First-principles data

HSE06 hybrid DFT run on Cl2Cr2O (space group Fddd, no. 70) finished: maximum absolute site-projected moment within Cr spheres = 3.08 μB
r2SCAN meta-GGA run on Ac2Ca3N6Pu (space group C2/m, no. 12) finished: distance between the nearest plutonium and nitrogen atoms = 2.17 Å, distance between the nearest calcium and nitrogen atoms = 2.42 Å, distance between the nearest actinium and nitrogen atoms = 2.60 Å
r2SCAN meta-GGA run on Ag6Al9La2 (space group P6/mmm, no. 191) finished: L* = 82, a* value = 1, b* = 4, chroma C* = 4
r2SCAN meta-GGA run on Al5CaPdRh (space group Imm2, no. 44) finished: hyperbolic bandwidth = 0.00 eV, interband ε2 averaged over 800–2500 nm = 42